HSE06 hybrid DFT predicts that Co replacing Hf in monoclinic hafnium(IV) oxide [P2₁/c, No. 14] (total magnetic moment 3 μB for q = +2 and 2 μB for q = +1, metastable configuration at q = +1) (remark: the same atoms are lower as another defect; the spin is unsure; the host also self-traps holes; such energies were too low in their lab check) has a vertical hole photoionization energy of the defect in charge state +2 of 1.36 eV.